First-principles data

triclinic Au6Cu3Ga2 (#2) by r2SCAN+SOC → density of states within about 0.4 eV of the Fermi level 0.282 states/eV per atom
tetragonal TiTa2W5 (#139), neutral W-on-Ti antisite defect (W_Ti), periodic cell with 32 atoms by r2SCAN meta-GGA → density of states within about 0.4 eV of the Fermi level 0.715 states/eV per atom
monoclinic YPt3P (#6), neutral Pt vacancy defect (v_Pt) (12-fold site), periodic cell with 30 atoms by rev-vdW-DF2 → density of states within about 0.4 eV of the Fermi level 0.503 states/eV per atom
cubic Pd3In7 (#229), Hf substitutional on In (Hf_In) (7-fold site), substitution level 1/28 by HSE06 hybrid DFT → density of states within about 0.4 eV of the Fermi level 0.210 states/eV per atom
tetragonal WCo8 (#139) by HSE06 hybrid DFT → density of states within about 0.4 eV of the Fermi level 0.395 states/eV per atom, spin polarisation near the Fermi level 12.41 %, largest spin moment on one atom 2.152 μB
Nb (Im-3m), Ba substituting for Nb, 12.5% Ba by r2SCAN meta-GGA → density of states within about 0.4 eV of the Fermi level 1.181 states/eV per atom
monoclinic Y4AsP2Se (#10) by GAM → density of states within about 0.4 eV of the Fermi level 0.233 states/eV per atom
tetragonal CuO (copper(II) oxide) (#129) by TM → density of states within about 0.4 eV of the Fermi level 0.480 states/eV per atom
hexagonal Co2Al5 (#194), In substitutional on Al (In_Al) (next to 10 Al and 3 Co), substitution level 1/20 by vdW-DF → density of states within about 0.4 eV of the Fermi level 0.292 states/eV per atom
rhombohedral polonium, neutral interstitial Ar atom (Ar_i), periodic cell with 32 atoms by TM → density of states within about 0.4 eV of the Fermi level 0.646 states/eV per atom
NbMn4P2 (P42/mnm) by HISS → density of states within about 0.4 eV of the Fermi level 0.477 states/eV per atom
monoclinic Sc6IrAg5 (#12), neutral Ag vacancy defect (v_Ag) (site 1 of 3), periodic cell with 36 atoms by DFT (PBEsol) → density of states within about 0.4 eV of the Fermi level 0.859 states/eV per atom
monoclinic Nb2W2S3Se5 (#6) by HSE06+D3(BJ) → density of states within about 0.4 eV of the Fermi level 0.301 states/eV per atom
RuCoGaGe (F-43m) by vdW-DF3-opt1 → density of states within about 0.4 eV of the Fermi level 0.475 states/eV per atom
tetragonal ZrGa2Al (#119), neutral Zr vacancy defect (v_Zr), periodic cell with 36 atoms by r2SCAN+SOC → density of states within about 0.4 eV of the Fermi level 0.312 states/eV per atom
Pd2AuIn (P4/mmm), neutral H interstitial, 32-atom cell by DFT (PBEsol) → density of states within about 0.4 eV of the Fermi level 0.194 states/eV per atom
Sc2HfP2 (P4/mbm), Cl substituting for P, 1 in 16 by r2SCAN meta-GGA → density of states within about 0.4 eV of the Fermi level 0.661 states/eV per atom
Mg2HgHf3Ti3Ag3 (Cmm2) by DFT (PBEsol) → density of states within about 0.4 eV of the Fermi level 0.662 states/eV per atom, shear modulus (Hill average) 44.00 GPa, Young's modulus (Hill average) 114.7 GPa, highest zone-centre vibration of the computed cell 260.6 cm⁻¹, energy of mixing from MgHfTiAg and HgHfTiAg in the P4mm structure -24.29 meV/atom, Poisson's ratio (Hill average) 0.304
rhombohedral TiW3 (#166), Re substitutional on W (Re_W), substitution level 1/24 by r2SCAN meta-GGA → density of states within about 0.4 eV of the Fermi level 0.762 states/eV per atom
MnNi5Se8 (I-4m2), Cr substituting for Ni (6-fold site), 1 in 10 by DFT (PBEsol) → density of states within about 0.4 eV of the Fermi level 0.615 states/eV per atom, spin polarisation near the Fermi level -13.21 %, net spin moment of the cell 5.85 μB, largest spin moment on one atom 2.892 μB
rhombohedral La2RuZn3 (#166) by BEEF-vdW → density of states within about 0.4 eV of the Fermi level 0.807 states/eV per atom
tetragonal Ca2ZnCu11Ge4 (#139) by N12 → density of states within about 0.4 eV of the Fermi level 0.298 states/eV per atom
Sr3ZrFe2O9 (P-3m1), Mn substituting for Fe, 1 in 6 by r2SCAN+rVV10 → density of states within about 0.4 eV of the Fermi level 0.072 states/eV per atom, spin polarisation near the Fermi level 65.01 %, net spin moment of the cell 23 μB, largest spin moment on one atom 3.580 μB
hexagonal Mg14CrGa (#187) by SCAN+rVV10 → density of states within about 0.4 eV of the Fermi level 0.344 states/eV per atom, spin polarisation near the Fermi level -5.52 %, largest spin moment on one atom 4.041 μB
Ta2Co2Al (P4/mbm), Ga substituting for Al, 1 in 6 by r2SCAN meta-GGA → density of states within about 0.4 eV of the Fermi level 0.559 states/eV per atom
D03 Fe3Ge, Pt substitutional on Ge (Pt_Ge), substitution level 1/8 by DFT-LDA → density of states within about 0.4 eV of the Fermi level 0.948 states/eV per atom, spin polarisation near the Fermi level -29.01 %, largest spin moment on one atom 2.553 μB
tetragonal Sc4AsS3 (#139), neutral S vacancy defect (v_S) (site 1 of 2), periodic cell with 32 atoms by r2SCAN+rVV10 → density of states within about 0.4 eV of the Fermi level 0.488 states/eV per atom
orthorhombic Y2RuNiGa4 (#38) by DFT (PBEsol) → density of states within about 0.4 eV of the Fermi level 0.615 states/eV per atom
hexagonal La3Pt2In3 (#189) by HSE06 hybrid DFT → density of states within about 0.4 eV of the Fermi level 0.518 states/eV per atom
cubic La2ZnGe (#225), Gd substitutional on La (Gd_La), substitution level 1/16 by DFT (PBEsol) → density of states within about 0.4 eV of the Fermi level 0.776 states/eV per atom, spin polarisation near the Fermi level -6.96 %, net spin moment of the cell 7.101 μB, largest spin moment on one atom 7.076 μB
triclinic Zr2TiSnS2Se6 (#1) by optPBE-vdW → density of states within about 0.4 eV of the Fermi level 0.226 states/eV per atom
MgZrRuRh (F-43m), Mn substituting for Rh, 1 in 8 by DFT (PBEsol) → density of states within about 0.4 eV of the Fermi level 0.559 states/eV per atom, spin polarisation near the Fermi level -9.06 %, net spin moment of the cell 3.626 μB, largest spin moment on one atom 3.248 μB